Computed values

Calculations on a 4H silicon carbide (10-10)/magnesium oxide (100) stack with r2SCAN+rVV10 yield a work of separation of 1.19 J/m², a shortest distance across of 1.68 Å and an interface dipole of 1.78 eV.